Calculated properties

crystal  symmetry  theory  result
MgPtIn4  I4/mcm, no. 140  r²SCAN  nearest neighbours (Mg–Pt) 2.74 Å; nearest neighbours (Pt–In) 2.90 Å
Ba5Mo2N7  P-1, no. 2  r²SCAN  nearest neighbours (Mo–N) 1.83 Å; nearest neighbours (Ba–N) 2.72 Å
La2NBr2F  Ibam  r2SCAN+SOC  valence spin splitting 0.00 meV; valence spin splitting coefficient α 0.00 eV Å; conduction spin splitting 0.00 meV; conduction spin splitting coefficient α 0.00 eV Å
LiMnPaO5  C2/c, no. 15  r2SCAN+U  electron mass (at 8° from c) 1.3 m_e; electron mass (at 8° from the normal to the bc plane) 3.7 m_e